DFT results

bare Ru(0001), reaction CoCp(CO)2 → Co(C5H5)(CO)* + CO* (CoCp(CO)2 = dicarbonyl(cyclopentadienyl)cobalt) at a full inhibitor layer of bis(dimethylamino)dimethylsilane (bound by SiMe2(NMe2)2 → SiC6H17N2* + ½ H2; 1.9 per nm²), less one molecule per cell,, 1.57 nm² cell by rev-vdW-DF2//r2SCAN+rVV10 (remark: not checked against measurements; from a constrained structure, not a true saddle) -> transition-state energy (relative to the separated reactants) -2.90 eV, activation barrier (from the adsorbed state) 0.09 eV